First-principles data

According to GGA-PBEsol, a (110)-oriented film of Li2AgPb (≈9-Å-thick layer) has a work function of 4.03 eV.

At the r²SCAN level, the AgInSn (010) surface (Amm2, no. 38) (film thickness 5.2 Å) shows a work function of 4.10 eV.